Simulation summary

formula	symmetry	case	functional	remark	substitution energy [eV]
monoclinic W₂Mo₂SSe₇	Pm	point defect As_Se (site 5 of 7), 1 in 14	optB88-vdW	doubtful: it includes the strain energy of another functional's geometry	1.49
AlN	Fm-3m	O substituting for N, 1 in 16	DFT-PBEsol	-	1.03
tetragonal HfZr₂TiO₈	P-42m	point defect La_Zr, 1 in 4	DFT-PBEsol	doubtful	2.59
GaAl4P5	Cm	As substituting for P (site 3 of 5), 1 in 15	DFT-PBEsol	-	0.30
rhombohedral SrSnF₄	R-3m	point defect S_F (next to 3 Sn and 1 Sr), 1 in 16	PBEsol+D3(BJ)	doubtful: it includes the strain energy of another functional's geometry	4.89
trigonal Sc₂Ge₂Te₅	P-3m1	point defect I_Te (next to 3 Sc), 1 in 20	DFT-r2SCAN	doubtful: it includes the strain energy of another functional's geometry	0.05
ZnIn2S4	I41/amd	Li substituting for Zn, 1 in 4	PET-OMat-S (machine-learned potential)	-	-0.37
orthorhombic CoNiSi₂	Pmmm	point defect Al_Co, under -3.6% of biaxial strain in the (100) plane, 1 in 8	DFT-PBEsol	-	2.43